Simulation summary

We ran PBE+D3(BJ) on the neutral point defect V_{S} (site 1 of 3) in ordered NbS1.5Se0.5 (space group P3m1, trigonal) (24-atom host supercell, chemical potentials taken from the elemental phases) and found that its formation energy is 2.81 eV.
We ran PET-OMat-S (machine-learned potential) on the neutral point defect Th_{Ru} in Ru2Th (space group I41/amd, tetragonal) (in-plane strain: +1% biaxial, plane: (001), cell size: 24 atoms, μ_Th at the Th-rich limit) and found that its formation energy is 0.40 eV.
We ran r2SCAN+rVV10 on the neutral point defect O_{i} in LiNaNbO6Ta (space group R3, rhombohedral) (40-atom host supercell, chemical potentials taken from the elemental phases) (remark: doubtful: it includes the strain energy of another functional's geometry) and found that its formation energy is 1.17 eV.
When a neutral Sr vacancy (7-fold site) in Sr2SnS4 (space group Ama2) (28-atom cell, from the pure elements) is calculated with WC (remark: doubtful: it includes the strain energy of another functional's geometry), the formation energy is 6.03 eV.
When the neutral point defect V_{Sn} in ordered Sn1.5Ge1.5N4 (space group P-6, hexagonal) (28-atom host supercell, chemical potentials taken from the elemental phases) is calculated with PBE, the formation energy is 7.56 eV.
We ran r2SCAN on the neutral point defect V_{Co} in cobalt triantimonide skutterudite (32-atom cell, Sb-rich growth conditions) and found that its formation energy is 1.80 eV.
We ran r2SCAN on the neutral point defect Nb_{S} in a sheet of niobium disulfide (36-atom cell, S-rich growth conditions) and found that its formation energy is 6.31 eV.
When a neutral S vacancy in PdSeS (space group P21/c) (24-atom cell, from the pure elements) is calculated with r2SCAN (remark: doubtful: it includes the strain energy of another functional's geometry), the formation energy is 2.22 eV.
We ran vdW-DF-C09 on a neutral Pb vacancy (site 2 of 3) in Pb3Ti2SnO9 (space group Pm) (30-atom cell, from the pure elements) (remark: doubtful: it includes the strain energy of another functional's geometry) and found that its formation energy is 4.68 eV.
When the neutral point defect O_{i} in AsInMo6 (space group Pm-3, cubic) (32-atom host supercell, chemical potentials taken from the elemental phases) is calculated with PBEsol, the formation energy is 0.88 eV.
We ran PBE on the neutral point defect Te_{i} in cubic cadmium telluride (32-atom cell, Cd-rich growth conditions) and found that its formation energy is 2.61 eV.
When the neutral point defect V_{Bi} in Bi2GeTe4 (space group R-3m, rhombohedral) (28-atom host supercell, chemical potentials taken from the elemental phases) is calculated with PET-MAD-S 1.6 (machine-learned potential) (remark: doubtful: it includes the strain energy of another functional's geometry), the formation energy is 1.77 eV.
When a neutral Sn vacancy in SnGe7 (space group P3m1) (32-atom cell, Ge-rich) is calculated with SevenNet-0 (machine-learned potential), the formation energy is 1.11 eV.
When the neutral point defect V_{Ge} in germanium nitride (space group I-43d, cubic) (28-atom cell, Ge-rich growth conditions) is calculated with PBEsol, the formation energy is 8.20 eV.
We ran PBE on the neutral point defect V_{S} (site 2 of 3) in B2K3Na3S6 (space group P-1, triclinic) (28-atom host supercell, chemical potentials taken from the elemental phases) (remark: doubtful: it includes the strain energy of another functional's geometry) and found that its formation energy is 3.78 eV.
We ran MACE-MPA-0 (machine-learned potential) on the neutral point defect V_{Ni} (site 1 of 2) in GaNi6Sn (space group P-6m2, hexagonal) (24-atom host supercell, chemical potentials taken from the elemental phases) and found that its formation energy is 0.94 eV.